Computed values

Crystal; Symmetry; Method; Hole mass (at 2° from the normal to the bc plane) [m_e]; Hole mass (at 2° from c) [m_e]; Hole mass (along b) [m_e]
K2CuP3S9; P21/c; r2SCAN+rVV10; 4.1; 9.2; 14